Calculated properties

[r2SCAN+D4] Mg2SbSe2 (space group P6_3/mmc, hexagonal) (remark: doubtful): DOS near E_F (about ±0.2 eV) = 0.722 states/eV per atom
[r2SCAN meta-GGA] NiAs-type PbPt, with the lattice vectors of PtSn: DOS near E_F (about ±0.2 eV) = 0.408 states/eV per atom, mean Fermi velocity ⟨v_F⟩ = 9.183 10⁵ m/s